Relaxed structures from a DFT study of a free-standing (111) film of 6 cation layers cut from polar orthorhombic (Pca21) ZrO2; polar axis c, with 1 × (OH⁻ added on the positive face and H⁺ added on the negative face), doped with 2 Al for Zr and 1 O vacancy per 46 Å² cell

They can include metastable forms, forms that only their symmetry keeps from distorting, and reference structures, such as a clean host or a free molecule. Many lattices were held, and may come from another functional. Learned potentials proposed many of the starting structures, and made any amorphous part.

A film (2 Al, 2 H, 48 O and 22 Zr atoms), relaxed in r2SCAN+rVV10:
74
Lattice="7.1749 0 0 3.5716 6.3778 0 0 0 31.9" pbc="T T F"
H 5.706 5.374 7.021
O 5.703 4.621 7.623
O 0.746 0.373 8.104
O 8.76 5.762 8.112
O 3.672 2.562 8.281
Zr 3.638 4.932 8.769
Zr 5.276 1.321 9.023
Zr 1.85 1.758 9.042
O 6.92 2.63 9.037
Zr 7.224 4.689 9.143
O 3.374 0.33 9.68
O 9.14 3.782 9.805
O 5.05 4.719 10.139
O 6.381 0.043 10.294
O 4.662 2.088 10.965
O 1.601 1.465 11.06
O 7.271 4.661 11.34
Zr 3.498 0.479 11.83
Zr 5.379 3.732 11.942
Zr 8.868 3.414 11.994
Zr 7.2 0.254 12.113
O 3.361 4.523 12.26
O 6.993 2.325 12.638
O 5.494 5.819 12.805
O 5.173 0.204 12.928
O 2.875 2.039 13.179
O 5.188 3.477 14.04
O 8.226 4.098 13.959
O 7.265 0.306 14.372
Zr 7.062 2.493 14.776
Zr 8.969 5.75 14.887
Zr 5.262 5.416 14.977
O 3.387 0.159 15.112
Zr 3.59 2.292 15.072
O 3.385 4.343 15.623
O 5.462 1.465 15.74
O 1.587 2.202 15.877
O 6.452 4.062 16.149
O 8.759 5.515 16.995
O 4.664 6.106 16.952
O 3.661 2.314 17.34
Zr 3.459 4.513 17.759
Zr 5.273 1.057 17.906
Zr 1.784 1.416 17.87
O 6.966 2.169 18.031
Zr 7.161 4.304 18.031
O 6.95 6.366 18.588
O 9.023 3.51 18.696
O 5.156 4.178 18.848
O 10.056 6.092 19.114
O 4.724 1.72 19.891
O 1.59 1.243 20.017
O 7.198 4.286 20.269
Zr 3.509 0.181 20.665
Zr 5.336 3.408 20.834
Zr 8.79 3.134 20.978
O 3.384 4.152 20.985
Zr 10.719 6.341 21.017
O 5.469 5.581 21.546
O 6.831 1.934 21.661
O 8.74 6.045 21.745
O 3.047 1.787 22.089
O 8.046 3.741 22.851
O 5.357 3.522 23.166
O 3.704 5.948 23.24
Al 5.351 5.294 23.329
Al 6.766 2.34 23.451
Zr 8.949 5.383 23.743
Zr 3.42 2.01 23.997
O 6.731 6.093 24.104
O 5.378 1.226 24.217
O 1.029 1.79 24.471
O 2.865 3.833 24.616
H 0.786 0.952 24.879

A film (2 Al, 2 H, 48 O and 22 Zr atoms), relaxed in r2SCAN+rVV10:
74
Lattice="7.1749 0 0 3.5716 6.3778 0 0 0 32" pbc="T T F"
H 5.694 5.348 7.025
O 5.691 4.595 7.628
O 0.732 0.348 8.11
O 8.75 5.734 8.115
O 3.662 2.535 8.286
Zr 3.626 4.905 8.774
Zr 5.266 1.294 9.027
Zr 1.84 1.732 9.048
O 6.909 2.605 9.044
Zr 7.214 4.663 9.145
O 3.364 0.303 9.683
O 9.13 3.755 9.81
O 5.039 4.692 10.144
O 6.367 0.016 10.301
O 4.651 2.061 10.968
O 1.589 1.437 11.065
O 7.26 4.635 11.342
Zr 3.488 0.45 11.833
Zr 5.369 3.705 11.943
Zr 8.855 3.388 12
Zr 7.189 0.226 12.12
O 3.349 4.495 12.266
O 6.981 2.298 12.642
O 5.484 5.79 12.808
O 5.16 0.179 12.936
O 2.864 2.012 13.18
O 5.18 3.445 14.044
O 8.205 4.075 13.964
O 7.256 0.28 14.375
Zr 7.046 2.465 14.782
Zr 8.959 5.721 14.898
Zr 5.253 5.385 14.979
O 3.371 0.134 15.122
Zr 3.586 2.262 15.066
O 3.373 4.311 15.612
O 5.451 1.433 15.749
O 1.574 2.181 15.874
O 6.43 4.032 16.172
O 4.637 6.076 16.942
O 8.742 5.472 16.997
O 3.648 2.294 17.33
Zr 3.455 4.471 17.746
Zr 1.775 1.382 17.842
Zr 5.239 1.029 17.926
O 6.948 2.136 18.056
Zr 7.145 4.272 18.061
O 6.933 6.339 18.574
O 9.025 3.468 18.725
O 5.138 4.178 18.877
O 10.019 6.042 19.083
O 4.672 1.699 19.922
O 1.584 1.165 19.967
O 7.218 4.293 20.33
Zr 3.416 0.141 20.684
Zr 5.358 3.388 20.907
Zr 3.548 6.329 20.921
Zr 8.848 3.061 20.969
O 3.355 4.15 21.083
O 6.92 1.96 21.542
O 5.346 5.516 21.588
O 8.721 6.101 21.736
O 2.912 1.615 22.143
O 8.232 3.708 22.911
O 5.461 3.44 23.06
O 0.065 0.024 23.183
Al 4.989 5.112 23.463
Zr 7.012 2.08 23.616
Zr 8.838 5.51 23.643
Al 3.094 1.207 23.884
O 6.575 5.795 24.012
O 4.929 1.097 24.281
O 1.594 1.83 24.615
O 3.462 4.572 24.574
H 3.39 3.698 24.975

A film (2 Al, 2 H, 48 O and 22 Zr atoms), relaxed in r2SCAN+rVV10:
74
Lattice="7.1749 0 0 3.5716 6.3778 0 0 0 33.1" pbc="T T F"
H 5.661 5.395 7.005
O 5.658 4.642 7.607
O 0.699 0.393 8.09
O 8.716 5.781 8.095
O 3.627 2.582 8.265
Zr 3.593 4.951 8.753
Zr 5.232 1.34 9.007
Zr 1.806 1.778 9.026
O 6.875 2.651 9.022
Zr 7.18 4.709 9.126
O 3.33 0.35 9.663
O 9.096 3.802 9.789
O 5.005 4.739 10.124
O 6.333 0.063 10.28
O 4.617 2.108 10.948
O 1.555 1.484 11.044
O 7.226 4.681 11.323
Zr 3.453 0.499 11.812
Zr 5.335 3.752 11.925
Zr 8.822 3.434 11.98
Zr 7.156 0.273 12.097
O 3.316 4.543 12.245
O 6.947 2.344 12.621
O 5.451 5.837 12.789
O 5.127 0.226 12.914
O 2.83 2.058 13.162
O 8.179 4.119 13.942
O 5.143 3.494 14.026
O 7.219 0.325 14.352
Zr 7.014 2.512 14.761
Zr 8.924 5.772 14.871
Zr 5.217 5.434 14.96
O 3.34 0.179 15.099
Zr 3.548 2.307 15.053
O 3.334 4.359 15.598
O 5.418 1.484 15.73
O 1.538 2.219 15.861
O 6.415 4.084 16.136
O 4.6 6.126 16.922
O 8.715 5.532 16.981
O 3.611 2.333 17.315
Zr 3.404 4.524 17.726
Zr 1.738 1.422 17.844
Zr 5.207 1.074 17.913
Zr 7.132 4.336 18.017
O 6.909 2.188 18.056
O 6.894 6.377 18.573
O 8.979 3.51 18.677
O 5.119 4.209 18.796
O 10.006 6.105 19.088
O 4.608 1.72 19.889
O 1.573 1.204 19.989
O 7.187 4.368 20.293
Zr 3.38 0.198 20.715
Zr 5.336 3.436 20.741
Zr 8.781 3.089 20.954
O 3.32 4.175 20.97
Zr 10.659 6.351 20.968
O 6.809 1.975 21.447
O 5.309 5.562 21.612
O 8.658 6.075 21.813
O 2.946 1.773 22.16
O 5.276 3.397 22.897
O 8.169 3.584 22.88
O 0.132 0.128 23.328
Al 3.803 2.527 23.526
Al 4.935 5.14 23.472
Zr 6.828 2.091 23.647
Zr 8.563 5.441 23.728
O 6.6 5.452 24.107
O 4.912 1.258 24.195
O 3.319 4.153 24.17
O 7.614 2.371 25.41
H 8.27 2.482 26.095

A film (2 Al, 2 H, 48 O and 22 Zr atoms), relaxed in r2SCAN+rVV10:
74
Lattice="7.1749 0 0 3.5716 6.3778 0 0 0 32.4" pbc="T T F"
H 5.714 5.359 7
O 5.712 4.605 7.601
O 0.755 0.357 8.084
O 8.767 5.748 8.093
O 3.678 2.545 8.262
Zr 3.644 4.918 8.75
Zr 5.282 1.306 9.005
Zr 1.857 1.742 9.024
O 6.927 2.614 9.018
Zr 7.23 4.673 9.122
O 3.381 0.314 9.662
O 9.146 3.767 9.786
O 5.059 4.699 10.119
O 6.391 0.028 10.276
O 4.671 2.071 10.946
O 1.607 1.45 11.042
O 7.277 4.644 11.321
Zr 3.505 0.46 11.81
Zr 5.385 3.716 11.924
Zr 8.873 3.399 11.976
Zr 7.206 0.239 12.098
O 3.368 4.507 12.242
O 7.001 2.309 12.624
O 5.5 5.805 12.785
O 5.18 0.188 12.911
O 2.886 2.024 13.156
O 8.232 4.083 13.944
O 5.199 3.463 14.025
O 7.272 0.29 14.36
Zr 7.068 2.479 14.765
Zr 8.975 5.733 14.875
Zr 3.595 2.273 15.045
Zr 5.273 5.4 14.962
O 3.394 0.144 15.091
O 3.393 4.323 15.601
O 5.463 1.453 15.724
O 1.596 2.186 15.856
O 6.459 4.048 16.149
O 4.681 6.082 16.933
O 8.762 5.499 16.977
O 3.661 2.296 17.326
Zr 3.474 4.477 17.726
Zr 5.263 1.044 17.885
Zr 1.782 1.398 17.852
O 6.968 2.148 18.01
Zr 7.151 4.285 18.047
O 6.966 6.352 18.59
O 9.03 3.51 18.697
O 5.153 4.166 18.859
O 10.078 6.07 19.048
O 4.77 1.696 19.905
O 1.593 1.233 19.973
O 7.195 4.249 20.323
Zr 3.483 0.18 20.679
Zr 5.354 3.384 20.896
Zr 10.669 6.306 20.908
Zr 8.847 3.097 20.994
O 3.395 4.148 21.013
O 5.373 5.59 21.529
O 6.92 1.894 21.655
O 8.749 6.053 21.694
O 3.025 1.69 22.113
O 8.218 3.708 22.888
O 5.45 3.549 23.112
Al 5.223 5.271 23.294
O 3.656 6.152 23.404
Zr 7.006 2.073 23.67
Zr 8.783 5.497 23.8
Al 3.218 1.364 23.862
O 6.681 5.946 23.97
O 5.033 1.219 24.252
O 1.641 1.822 24.568
H 2.013 3.48 25.4
O 9.257 4.453 25.378

A film (2 Al, 2 H, 48 O and 22 Zr atoms), relaxed in r2SCAN+rVV10:
74
Lattice="7.1749 0 0 3.5716 6.3778 0 0 0 32.7" pbc="T T F"
H 5.758 5.294 7.014
O 5.754 4.543 7.618
O 0.799 0.297 8.096
O 8.809 5.691 8.111
O 3.72 2.485 8.28
Zr 3.688 4.86 8.767
Zr 5.321 1.246 9.021
Zr 1.898 1.681 9.04
O 6.968 2.553 9.037
Zr 7.269 4.612 9.142
O 3.423 0.254 9.679
O 9.185 3.708 9.797
O 5.106 4.645 10.133
O 10.008 6.35 10.291
O 4.704 2.013 10.965
O 1.651 1.388 11.06
O 7.32 4.585 11.348
Zr 3.547 0.4 11.827
Zr 5.42 3.655 11.942
Zr 8.922 3.331 11.982
Zr 7.239 0.176 12.118
O 3.413 4.446 12.237
O 7.036 2.254 12.631
O 5.543 5.756 12.819
O 5.22 0.116 12.916
O 2.925 1.96 13.19
O 5.215 3.407 14.033
O 8.352 3.983 13.96
O 7.27 0.214 14.393
Zr 7.058 2.43 14.765
Zr 9.009 5.647 14.885
Zr 5.349 5.37 14.981
O 3.491 0.11 15.099
Zr 3.544 2.233 15.103
O 3.531 4.284 15.676
O 5.47 1.453 15.85
O 1.534 2.054 15.869
O 6.573 4.019 16.082
O 8.806 5.31 16.956
O 4.967 6.103 16.989
O 3.395 2.163 17.445
Al 1.685 1.5 17.691
Zr 3.659 4.646 17.715
Zr 4.933 0.841 17.827
Al 7.062 4.347 17.758
O 8.084 3.038 18.407
O 5.422 3.797 18.472
O 6.762 0.157 18.57
O 7.166 5.923 18.643
O 1.78 1.152 19.631
O 3.223 4.161 19.81
O 4.922 1.393 19.859
Zr 6.918 0.116 20.549
Zr 8.671 3.11 20.507
Zr 5.129 3.341 20.528
O 6.953 4.276 20.543
Zr 3.309 0.036 20.661
O 4.946 5.531 21.31
O 7.007 1.941 21.38
O 8.837 5.701 21.391
O 3.161 2.109 21.593
O 5.271 3.397 22.688
O 8.458 3.509 22.764
O 6.857 6.154 22.926
O 6.98 0.051 23.091
Zr 5.056 5.284 23.44
Zr 8.766 5.441 23.427
Zr 6.948 2.146 23.475
Zr 3.288 2.239 23.603
O 5.052 1.268 24.215
O 1.575 1.392 24.327
O 3.325 4.206 24.3
O 6.73 4.166 24.728
H 6.673 4.104 25.686

A film (2 Al, 2 H, 48 O and 22 Zr atoms), relaxed in r2SCAN+rVV10:
74
Lattice="7.1749 0 0 3.5716 6.3778 0 0 0 32.7" pbc="T T F"
H 5.757 5.256 7.012
O 5.754 4.502 7.613
O 0.8 0.255 8.091
O 8.808 5.651 8.106
O 3.719 2.445 8.275
Zr 3.688 4.819 8.762
Zr 5.32 1.206 9.016
Zr 1.897 1.64 9.034
O 6.968 2.512 9.031
Zr 7.269 4.572 9.137
O 3.423 0.213 9.674
O 9.185 3.667 9.791
O 5.106 4.604 10.128
O 10.008 6.31 10.286
O 4.703 1.973 10.96
O 1.65 1.347 11.055
O 7.319 4.545 11.342
Zr 3.547 0.36 11.822
Zr 5.421 3.615 11.938
Zr 8.921 3.29 11.977
Zr 7.238 0.135 12.112
O 3.412 4.406 12.232
O 7.035 2.213 12.625
O 5.542 5.715 12.813
O 5.219 0.076 12.911
O 2.924 1.919 13.185
O 5.212 3.365 14.027
O 8.349 3.942 13.955
O 7.268 0.173 14.387
Zr 7.056 2.388 14.76
Zr 9.007 5.607 14.88
Zr 5.345 5.329 14.976
O 3.487 0.068 15.095
Zr 3.541 2.191 15.098
O 3.528 4.242 15.671
O 5.468 1.41 15.846
O 1.531 2.012 15.862
O 6.568 3.976 16.077
O 8.798 5.263 16.95
O 4.959 6.063 16.984
O 3.392 2.121 17.439
Al 1.682 1.456 17.684
Zr 3.654 4.602 17.711
Zr 4.928 0.796 17.823
Al 7.06 4.304 17.752
O 8.079 2.992 18.401
O 5.418 3.758 18.466
O 6.752 0.106 18.57
O 7.16 5.88 18.639
O 1.772 1.103 19.622
O 3.218 4.112 19.813
O 4.912 1.354 19.851
Zr 6.918 0.069 20.548
Zr 8.668 3.057 20.502
Zr 5.132 3.297 20.52
O 6.955 4.231 20.537
Zr 6.876 6.369 20.658
O 4.947 5.483 21.303
O 7.002 1.895 21.376
O 8.831 5.674 21.394
O 3.139 2.046 21.596
O 5.256 3.342 22.675
O 8.447 3.472 22.76
O 6.85 6.101 22.939
O 6.988 0.004 23.089
Zr 5.054 5.22 23.436
Zr 8.77 5.403 23.424
Zr 6.949 2.101 23.475
Zr 3.282 2.187 23.603
O 5.052 1.217 24.211
O 1.567 1.365 24.337
O 3.32 4.157 24.298
O 6.691 4.089 24.733
H 6.612 4.011 25.688

A film (2 Al, 2 H, 48 O and 22 Zr atoms), relaxed in r2SCAN+rVV10:
74
Lattice="7.1749 0 0 3.5716 6.3778 0 0 0 32.7" pbc="T T F"
H 5.755 5.312 7.02
O 5.752 4.558 7.621
O 0.797 0.311 8.099
O 8.805 5.708 8.114
O 3.716 2.502 8.283
Zr 3.685 4.875 8.77
Zr 5.317 1.262 9.024
Zr 1.894 1.697 9.042
O 6.965 2.568 9.039
Zr 7.266 4.628 9.146
O 3.42 0.27 9.682
O 9.182 3.724 9.8
O 5.103 4.661 10.136
O 10.005 6.366 10.294
O 4.7 2.029 10.967
O 1.647 1.404 11.063
O 7.316 4.602 11.351
Zr 3.543 0.417 11.83
Zr 5.416 3.672 11.945
Zr 8.917 3.347 11.985
Zr 7.235 0.192 12.12
O 3.409 4.463 12.24
O 7.032 2.27 12.633
O 5.538 5.773 12.82
O 5.216 0.133 12.918
O 2.921 1.976 13.193
O 5.212 3.426 14.035
O 8.348 3.998 13.963
O 7.265 0.231 14.397
Zr 7.053 2.446 14.768
Zr 9.003 5.664 14.888
Zr 5.344 5.386 14.982
O 3.486 0.125 15.1
Zr 3.535 2.249 15.107
O 3.528 4.298 15.676
O 5.461 1.475 15.851
O 1.525 2.068 15.874
O 6.571 4.037 16.086
O 8.815 5.338 16.956
O 4.966 6.116 16.995
O 3.385 2.175 17.447
Al 1.675 1.517 17.698
Zr 3.648 4.671 17.713
Zr 4.926 0.86 17.827
Al 7.033 4.355 17.77
O 8.075 3.06 18.412
O 5.405 3.796 18.477
O 6.764 0.193 18.569
O 7.16 5.935 18.64
O 1.777 1.178 19.639
O 3.209 4.185 19.798
O 4.913 1.398 19.871
Zr 6.89 0.139 20.55
Zr 8.654 3.148 20.51
Zr 5.096 3.356 20.539
O 6.922 4.295 20.544
Zr 3.292 0.054 20.656
O 4.918 5.555 21.317
O 6.994 1.963 21.382
O 8.826 5.676 21.379
O 3.172 2.164 21.587
O 5.275 3.433 22.705
O 8.444 3.514 22.773
O 6.847 6.188 22.894
O 6.939 0.075 23.088
Zr 5.036 5.34 23.44
Zr 8.732 5.448 23.426
Zr 6.922 2.164 23.471
Zr 3.275 2.268 23.599
O 5.028 1.298 24.221
O 1.565 1.373 24.304
O 3.312 4.232 24.297
O 6.763 4.243 24.72
H 6.723 4.2 25.68

A film (2 Al, 2 H, 48 O and 22 Zr atoms), relaxed in r2SCAN+rVV10:
74
Lattice="7.1749 0 0 3.5716 6.3778 0 0 0 32.6" pbc="T T F"
H 5.73 5.151 6.982
O 5.724 4.403 7.59
O 0.751 0.151 8.093
O 8.787 5.535 8.08
O 3.698 2.339 8.256
Zr 3.656 4.7 8.739
Zr 5.307 1.09 8.991
Zr 1.874 1.534 9.023
O 6.942 2.409 9.012
Zr 7.247 4.465 9.112
O 3.398 0.107 9.647
O 9.162 3.558 9.774
O 5.081 4.486 10.101
O 9.957 6.195 10.285
O 4.687 1.862 10.934
O 1.621 1.239 11.039
O 7.295 4.443 11.31
Zr 3.529 0.257 11.799
Zr 5.399 3.509 11.895
Zr 8.891 3.192 11.977
Zr 0.029 0.034 12.106
O 3.394 4.296 12.22
O 7.008 2.107 12.609
O 5.515 5.598 12.773
O 8.754 6.371 12.939
O 2.911 1.816 13.148
O 8.256 3.876 13.917
O 5.212 3.23 14.023
O 0.082 0.074 14.36
Zr 7.059 2.29 14.752
Zr 5.307 5.169 14.903
Zr 8.971 5.525 14.923
Zr 3.621 2.05 15.041
O 6.991 6.33 15.088
O 3.335 4.084 15.513
O 1.584 1.89 15.819
O 5.476 1.303 15.864
O 6.636 3.9 16.082
O 4.746 5.742 16.815
O 8.861 5.415 17.092
O 3.644 2.163 17.366
Zr 3.515 4.288 17.611
Al 5.015 0.825 17.75
Zr 1.706 1.161 17.732
Al 7.09 4.421 17.741
O 6.89 6.188 18.325
O 6.886 0.653 18.386
O 8.32 3.22 18.376
O 5.464 3.848 18.508
O 4.913 1.328 19.633
O 3.21 4.385 19.667
O 1.782 1.312 19.927
Zr 6.948 0.296 20.371
O 7.062 4.499 20.371
Zr 3.444 0.165 20.546
Zr 8.765 3.375 20.51
Zr 5.201 3.456 20.481
O 6.846 2.156 21.238
O 4.909 5.52 21.222
O 8.959 5.763 21.332
O 3.461 2.515 21.501
O 3.339 0.06 22.651
O 8.491 3.603 22.672
O 5.478 3.624 22.838
O 7.051 0.283 22.968
Zr 5.159 5.58 23.331
Zr 7.009 2.288 23.358
Zr 8.817 5.634 23.373
Zr 3.397 2.458 23.514
O 5.09 1.372 24.14
O 1.709 1.501 24.209
O 3.334 4.438 24.166
O 7.065 4.805 24.661
H 7.094 4.904 25.618

A film (2 Al, 2 H, 48 O and 22 Zr atoms), relaxed in r2SCAN+rVV10:
74
Lattice="7.1749 0 0 3.5716 6.3778 0 0 0 32.7" pbc="T T F"
H 5.74 5.169 7.012
O 5.74 4.409 7.605
O 0.789 0.156 8.068
O 8.808 5.539 8.084
O 3.716 2.356 8.243
Zr 3.69 4.711 8.744
Zr 5.332 1.103 8.97
Zr 1.892 1.545 8.999
O 6.98 2.416 8.975
Zr 7.262 4.472 9.125
O 3.418 0.126 9.63
O 2.017 3.572 9.783
O 5.089 4.501 10.132
O 10.005 6.208 10.26
O 4.757 1.869 10.902
O 1.636 1.249 11.025
O 7.281 4.432 11.31
Zr 3.532 0.295 11.776
Zr 8.931 3.196 11.937
Zr 5.408 3.499 11.94
Zr 7.191 0.061 12.093
O 3.444 4.338 12.255
O 7.018 2.107 12.587
O 5.554 5.689 12.884
O 8.727 6.266 12.86
O 3.071 1.897 13.08
O 8.343 3.805 13.856
O 5.287 3.263 14.111
O 7.129 0.168 14.397
Al 3.493 2.327 14.779
Zr 7.169 2.362 14.756
Zr 5.084 5.193 14.917
Zr 8.88 5.513 14.872
O 4.559 1.05 15.454
O 1.894 1.753 15.487
O 3.367 4.071 15.451
O 6.942 4.568 15.826
O 6.835 1.975 16.758
O 4.776 5.818 16.806
O 9.084 5.614 16.903
O 3.429 2.378 17.538
Zr 5.125 1.162 17.617
Zr 1.539 1.374 17.563
Al 7.05 4.548 17.674
Zr 3.411 4.45 17.762
O 8.446 3.55 18.308
O 5.506 3.847 18.346
O 7.015 6.242 18.349
O 6.903 0.2 18.665
O 1.761 1.384 19.702
O 4.926 1.58 19.721
O 3.381 4.244 19.973
O 7.139 4.5 20.339
Zr 5.361 3.478 20.446
Zr 3.443 0.235 20.457
Zr 7.102 0.23 20.615
Zr 8.788 3.278 20.574
O 7.021 2.145 21.299
O 5.193 5.664 21.271
O 8.873 6.043 21.428
O 3.101 2.033 21.689
O 5.254 3.447 22.578
O 8.434 3.774 22.677
O 7.207 0.197 23.02
O 6.939 6.259 23.349
Zr 5.171 5.266 23.418
Zr 8.936 5.648 23.434
Zr 7.076 2.301 23.479
Zr 3.421 2.26 23.64
O 5.254 1.371 24.223
O 3.384 4.331 24.246
O 1.625 1.785 24.426
O 6.513 4.004 24.792
H 6.257 3.768 25.688

A film (2 Al, 2 H, 48 O and 22 Zr atoms), relaxed in r2SCAN+rVV10:
74
Lattice="7.1749 0 0 3.5716 6.3778 0 0 0 32.4" pbc="T T F"
H 0.698 0.715 6.991
O 9.422 6.267 7.35
O 1.26 0.302 7.654
O 3.484 2.458 8.031
O 6.565 2.982 8.372
Zr 5.297 1.485 8.501
Zr 3.24 4.989 8.519
Al 2.321 1.273 8.668
O 7.123 6.374 9.145
Al 6.964 4.534 9.158
O 8.816 4.081 9.343
O 5.034 4.728 9.59
O 6.404 0.171 9.809
O 1.724 1.454 10.375
O 4.589 2.03 10.522
O 7.114 4.542 11.004
Zr 3.495 0.399 11.347
Zr 8.808 3.334 11.426
Zr 5.235 3.683 11.448
Zr 7.206 0.24 11.635
O 3.285 4.494 11.674
O 7.004 2.235 12.135
O 5.426 5.817 12.324
O 5.162 0.135 12.43
O 2.839 1.99 12.661
O 5.156 3.432 13.537
O 8.23 4.019 13.466
O 7.222 0.243 13.895
Zr 7.039 2.441 14.277
Zr 8.934 5.68 14.392
Zr 5.23 5.367 14.489
O 3.358 0.102 14.604
Zr 3.553 2.234 14.562
O 3.358 4.279 15.129
O 5.424 1.42 15.244
O 1.553 2.129 15.378
O 6.438 4.011 15.651
O 8.732 5.454 16.502
O 4.631 6.043 16.451
O 3.622 2.259 16.839
Zr 3.426 4.451 17.26
Zr 5.228 1.002 17.421
Zr 1.759 1.347 17.363
Zr 7.134 4.254 17.541
O 6.93 2.115 17.562
O 6.923 6.304 18.087
O 8.995 3.436 18.216
O 5.127 4.14 18.344
O 10.015 6.037 18.61
O 4.641 1.663 19.409
O 1.577 1.116 19.489
O 7.191 4.283 19.804
Zr 3.424 0.101 20.204
Zr 5.334 3.338 20.329
Zr 8.783 3.045 20.452
O 3.329 4.132 20.525
Zr 3.542 6.298 20.484
O 6.91 1.935 21.062
O 5.389 5.459 21.164
O 8.713 6.102 21.28
O 2.884 1.671 21.606
O 5.147 3.168 22.43
O 8.16 3.697 22.393
O 3.609 6.347 22.762
Zr 8.876 5.46 23.225
Zr 6.989 2.08 23.269
Zr 5.121 4.999 23.281
Zr 3.384 1.978 23.511
O 6.846 6.042 23.569
O 5.252 1.095 24.019
O 3.246 4.124 24
O 1.525 1.746 24.256
O 6.236 3.63 24.641
H 6.733 3.92 25.409

A film (2 Al, 2 H, 48 O and 22 Zr atoms), relaxed in r2SCAN+rVV10:
74
Lattice="7.1749 0 0 3.5716 6.3778 0 0 0 32.1" pbc="T T F"
O 9.391 6.302 7.018
O 1.311 0.41 7.585
O 3.353 2.385 7.635
H 2.192 0.043 7.783
Zr 5.081 1.439 8.143
O 6.958 2.697 8.122
Zr 3.364 5.171 8.152
Al 1.604 2.103 8.287
Al 7.081 4.406 8.83
O 7.299 6.228 8.841
O 8.936 3.931 8.95
O 5.198 4.485 9.055
O 6.424 0.142 9.491
O 1.682 1.507 10.088
O 4.604 2.003 10.169
O 7.165 4.473 10.669
Zr 3.481 0.365 10.886
Zr 5.277 3.655 11.098
Zr 8.87 3.326 11.182
Zr 7.199 0.268 11.323
O 3.356 4.488 11.266
O 6.979 2.236 11.854
O 5.439 5.805 11.93
O 5.14 0.084 12.065
O 2.872 1.987 12.336
O 5.161 3.443 13.199
O 8.264 3.995 13.163
O 7.223 0.229 13.555
Zr 7.033 2.44 13.972
Zr 5.231 5.362 14.145
Zr 8.924 5.69 14.05
Zr 3.553 2.232 14.228
O 3.356 0.093 14.274
O 3.362 4.275 14.797
O 5.421 1.414 14.908
O 1.558 2.114 15.049
O 6.433 4.008 15.321
O 4.636 6.035 16.116
O 8.731 5.449 16.169
O 3.625 2.252 16.513
Zr 3.429 4.445 16.923
Zr 1.762 1.337 17.033
Zr 5.229 0.994 17.093
O 6.931 2.108 17.22
Zr 7.136 4.25 17.211
O 6.925 6.298 17.76
O 8.995 3.432 17.884
O 5.129 4.133 18.013
O 10.021 6.032 18.277
O 4.647 1.654 19.079
O 1.578 1.112 19.159
O 7.192 4.278 19.474
Zr 3.425 0.096 19.876
Zr 5.334 3.333 19.997
Zr 8.785 3.041 20.121
O 3.33 4.127 20.194
Zr 3.543 6.293 20.153
O 6.912 1.93 20.733
O 5.389 5.455 20.834
O 8.715 6.096 20.949
O 2.889 1.668 21.275
O 5.149 3.164 22.101
O 8.164 3.691 22.064
O 3.61 6.342 22.432
Zr 6.99 2.075 22.939
Zr 8.878 5.455 22.895
Zr 5.123 4.995 22.951
Zr 3.387 1.975 23.181
O 6.849 6.038 23.232
O 5.254 1.091 23.692
O 3.249 4.12 23.674
O 1.528 1.739 23.924
O 6.24 3.627 24.311
H 6.734 3.915 25.082

A film (2 Al, 2 H, 48 O and 22 Zr atoms), relaxed in r2SCAN+rVV10:
74
Lattice="7.1749 0 0 3.5716 6.3778 0 0 0 32.7" pbc="T T F"
H 10.112 5.793 7.019
O 3.909 2.006 7.731
O 9.509 5.678 7.76
O 7.741 1.133 8.002
Zr 5.608 1.504 8.625
O 6.393 3.29 8.573
Zr 2.195 1.744 8.77
Al 3.013 5.056 9.288
O 3.325 0.035 9.38
Al 6.347 4.764 9.397
O 2.074 3.634 9.698
O 4.652 4.888 9.941
O 6.069 0.092 10.216
O 4.473 2.111 10.624
O 1.549 1.357 10.831
O 7.011 4.48 11.072
Zr 3.481 0.404 11.533
Zr 8.716 3.282 11.753
Zr 5.129 3.628 11.781
Zr 7.181 0.202 11.935
O 3.193 4.494 12.109
O 6.877 2.227 12.421
O 5.442 5.739 12.605
O 5.054 0.168 12.748
O 2.837 1.984 12.92
O 8.094 4.017 13.733
O 5.088 3.389 13.835
O 7.184 0.234 14.144
Zr 6.963 2.414 14.572
Zr 8.875 5.658 14.653
Zr 3.498 2.197 14.845
Zr 5.18 5.342 14.759
O 3.288 0.085 14.933
O 3.288 4.26 15.386
O 5.372 1.377 15.528
O 1.493 2.125 15.648
O 6.348 3.978 15.941
O 4.548 6.032 16.718
O 8.665 5.418 16.77
O 3.566 2.24 17.112
Zr 3.362 4.427 17.523
Zr 1.698 1.323 17.634
Zr 5.166 0.968 17.697
O 6.866 2.089 17.837
Zr 7.072 4.228 17.819
O 6.858 6.28 18.358
O 8.935 3.408 18.489
O 5.06 4.125 18.62
O 9.944 6.007 18.885
O 4.575 1.638 19.681
O 1.511 1.088 19.758
O 7.128 4.258 20.075
Zr 3.359 0.077 20.477
Zr 5.268 3.314 20.599
Zr 8.719 3.018 20.723
O 3.263 4.107 20.802
Zr 10.652 6.271 20.757
O 6.846 1.909 21.333
O 5.325 5.434 21.437
O 8.648 6.078 21.553
O 2.819 1.645 21.877
O 5.082 3.142 22.702
O 8.095 3.671 22.665
O 3.544 6.32 23.034
Zr 6.923 2.053 23.54
Zr 8.811 5.434 23.498
Zr 5.057 4.973 23.553
Zr 3.32 1.953 23.783
O 6.782 6.017 23.838
O 5.187 1.069 24.294
O 3.182 4.098 24.275
O 1.46 1.719 24.525
O 6.173 3.604 24.912
H 6.669 3.893 25.681
